First-principles data

TbPdGe (Imm2), (010) surface
functional: r2SCAN
E_surf: 1.49 J m⁻²

Ca2TiO4 (Fd-3m, No. 227)
functional: r2SCAN
volume: 13.4 Å³ per atom

Al2SbP (I-42d, No. 122)
functional: the study of doping limits (r2SCAN+rVV10, against HSE06's band edges)
CBM energy minus n-type Fermi-level pinning energy: -0.56 eV
p-type pinning level E_pin − E_VBM: -0.31 eV
larger of the n-type and p-type doping limits: -0.31 eV

Dy2SbSe (Pmmn, No. 59), (010) facet
functional: r2SCAN
electron work function: 3.18 eV